Crystal	Case	Functional	Remark	Arrhenius activation energy of the reaction from the adsorbed state at 250 °C [eV]	Common logarithm of the forward reaction rate coefficient (per second, from the adsorbed state) at 250 °C	log10 of the reactive uptake coefficient at 250 °C
amorphous HfO2 with 6.7 OH/nm²	reaction C8H11O3Si* + H2O → C8H12O3Si + OH* at a full inhibitor layer of trimethoxy(phenyl)silane (bound by SiPh(OMe)3 + H* → SiC8H11O2* + CH4O; 2.5 per nm²), 1.19 nm² surface unit cell, gas-phase pressure of 10 Pa	transition-state theory on rev-vdW-DF2//r2SCAN+rVV10	r2SCAN+rVV10 missed its lab check on layers' densities and losses; a higher saddle may lie on the way; an unconfirmed saddle; one patch of a glass that a learned potential made; with estimated vibrations	1.02	5.4	-8.6